{"formula": "monoclinic Hf2ZrSnO8 (hafnium zirconium tin oxide)", "sg": "Pm", "xc": "LDA", "remark": "doubtful: the cell and its end members may not have kept one structure", "energy of mixing from HfZrO4 and HfSnO4 in the P21/m structure [meV/atom]": 8.625}